formula & symmetry & case & theory & remark & highest zone-center phonon frequency [cm-1] \\
\hline
orthorhombic La$_2$Pd$_2$Ge & Immm & - & DFT (PBEsol) & without LO-TO splitting & 178 \\
monoclinic Pt$_5$Sn & C2/m & - & PET-OMat-S (machine-learned potential) & doubtful: it relaxed to a cell whose proportions differ from the given one's by over 8%; without LO-TO splitting & 181 \\
orthorhombic LaAlSe$_2$ & Pmn2$_1$ & - & hybrid DFT (HSE06) & without LO-TO splitting & 348 \\
monoclinic CaC$_2$N$_2$Se$_2$ & C2/c & uniaxial strain ∥ [010]: +3.6% & hybrid DFT (HSE06) & without LO-TO splitting & 2123 \\
tetragonal MgCdTe$_2$ & P4/mmm & - & HSEsol & without LO-TO splitting & 151 \\
hexagonal pentacopper silicide & P$\bar{6}$2m & - & DFT (PBEsol) & without LO-TO splitting & 298 \\
orthorhombic GaAlB$_2$As$_4$ & Amm2 & - & DFT (r2SCAN) & without LO-TO splitting & 613 \\
rhombohedral BaBi$_2$ZrO$_6$ & R$\bar{3}$ & 1.5 GPa & DFT (PBEsol) & without LO-TO splitting & 637 \\